DFT results

With rev-vdW-DF2//r2SCAN+rVV10, we obtain for the reaction C6H6N* + H2O → aniline + OH* at a full inhibitor layer of aniline (bound by aniline → C6H6N* + ½ H2; 2.7 per nm²) on clean W(110) (simulation cell cross-section 1.48 nm²) (remark: r2SCAN+rVV10 missed its lab check on layers' densities and losses) an activation barrier (from the adsorbed state) of 0.46 eV, a transition-state energy (relative to the separated reactants) of 0.11 eV, a reaction energy (from the separated reactants to the adsorbed products) of -0.80 eV, a reaction energy (from the separated reactants to the separated products) of 1.50 eV and a desorption energy of the gaseous product of 2.30 eV.

With transition-state theory on optB88-vdW//r2SCAN+rVV10, we obtain for the reaction Mo(cht)(CO)3 → C10H7MoO3* + H* (by C-H scission, on the surface's metal atoms; Mo(cht)(CO)3 = tricarbonyl(cycloheptatriene)molybdenum) at a full inhibitor layer of ethanol (bound by EtOH → C2H5O* + ½ H2; 6.7 per nm²) on bare TiN(100) (1.78 nm² cell, gas at 10 Pa) (remark: not checked against measurements; from a constrained structure, not a true saddle; its electronic state is in doubt; other bonds change too; with estimated vibrations) a log10 of the rate constant of the reaction from the adsorbed state in s⁻¹ (250 °C) of -20.5.

With r2SCAN+rVV10, we obtain for the reaction HfCp(NMe2)3 → Hf(C5H5)(NMe2)2* + NMe2* (HfCp(NMe2)3 = (cyclopentadienyl)tris(dimethylamido)hafnium) on Ru(0001), with a quarter layer of O in hcp hollows (2×2) (1.01 nm² cell) (remark: crowded by its periodic images) a Hf-N distance at the transition state (a bond that the reaction breaks) of 2.63 Å and a lower bound on the transition state's imaginary frequency of 213 cm-1.

Calculations on the reaction O-H* + Hf(NEtMe)4 → O-Hf(NEtMe)3* + HNEtMe (Hf(NEtMe)4 = tetrakis(ethylmethylamido)hafnium) on OH-terminated wurtzite ZnO(0001) with a bridging hydroxyl density of 5.6 nm⁻² (simulation cell cross-section 1.08 nm²) with rev-vdW-DF2//r2SCAN+rVV10 (remark: not checked against measurements; other bonds change too; the polar slab has an unscreened field) yield a reaction energy (from the separated reactants to the adsorbed products) of -2.88 eV, a reaction energy (from the separated reactants to the separated products) of -2.51 eV and a desorption energy of the gaseous product of 0.38 eV.

Calculations on the reaction Ru(EtCp)2 → C14H17Ru* + H* (by C-H scission; Ru(EtCp)2 = bis(ethylcyclopentadienyl)ruthenium) on clean Cu(100) (at a gas pressure of 10 Pa, in a 1.01 nm² simulation cell) with transition-state theory on optB88-vdW//r2SCAN+rVV10 (remark: r2SCAN+rVV10 missed its lab check on sticking probabilities) yield a log10 of the reverse rate constant in s⁻¹ (250 °C) of 4.9 and a log10 of the reaction probability per collision (250 °C) of -4.8.

With r2SCAN+rVV10, we obtain for the reaction Mo(CO)6 → MoC6O6* (in which the surface's O-H bond parts) on monoclinic HfO2(-111) hydroxylated to 2.3 OH/nm² at terminal sites and 2.3 OH/nm² at bridging sites (simulation cell cross-section 1.31 nm²) (remark: not checked against measurements) a reaction energy (from the separated reactants to the adsorbed products) of -1.20 eV.

With transition-state theory on optB88-vdW//r2SCAN+rVV10, we obtain for the reaction [C5H13O2Si]* + Ru(tmm)(CO)3 → [C5H13O2Si]Ru(tmm)(CO)2* + CO (Ru(tmm)(CO)3 = tricarbonyl(trimethylenemethane)ruthenium) at a full inhibitor layer of trimethoxy(propyl)silane (bound by Si(nPr)(OMe)3 → SiC5H13O2* + CH2O* + ½ H2; 2.0 per nm²) on clean Mo(110) (at a gas pressure of 10 Pa, in a 1.54 nm² simulation cell) (remark: not checked against measurements; from a constrained structure, not a true saddle; with estimated vibrations) a log10 of the rate constant of the reaction from the adsorbed state in s⁻¹ (250 °C) of -7.8.

With transition-state theory on HSE06-D3(BJ)//r2SCAN+rVV10, we obtain for the reaction O-H* + Ir(MeCp)(chd) → O-Ir(chd)* + MeCpH (Ir(MeCp)(chd) = (1,3-cyclohexadiene)(methylcyclopentadienyl)iridium) on amorphous SiO2 surface with an OH density of 4.1 nm⁻² (at a gas pressure of 10 Pa, in a 1.45 nm² simulation cell) (remark: r2SCAN+rVV10 missed its lab check on sticking probabilities; a lower path may exist; one patch of a glass that a learned potential made; the slab has a lower form) a log10 of the net rate per site in s⁻¹, ignoring competing reactions (150 °C) of -10.1, a log10 of the net rate per site in s⁻¹, ignoring competing reactions (250 °C) of -8.3, a log10 of the net rate per site in s⁻¹, ignoring competing reactions (350 °C) of -7.1 and a log10 of the net rate per site in s⁻¹, ignoring competing reactions (450 °C) of -6.2.

Calculations on methoxo(methyl)bis(methylcyclopentadienyl)hafnium adsorbed on amorphous InGaZnO4 with 6.9 OH per nm² (1.16 nm² cell) with r2SCAN+rVV10 (remark: one patch of a glass that a learned potential made; the slab has a lower form) yield a shortest distance from the molecule's Hf to the surface's O of 2.20 Å, a shortest distance from the molecule's O to the surface's Ga of 1.95 Å, an elongation of the molecule's most stretched Hf-O bond on adsorption of 13 % and a net Bader charge of the adsorbed molecule of 0.07 e.

With optB88-vdW//r2SCAN+rVV10, we obtain for the reaction O-H* + SiMe3(NMe2) → O-SiMe3* + HNMe2 (SiMe3(NMe2) = (dimethylamino)trimethylsilane) on amorphous Al2O3 surface with an OH density of 7.2 nm⁻² (simulation cell cross-section 1.11 nm²) (remark: not checked against measurements; one patch of a glass that a learned potential made; the slab has a lower form) a reaction energy (from the separated reactants to the adsorbed products) of -2.04 eV and a desorption energy of the gaseous product of 0.94 eV.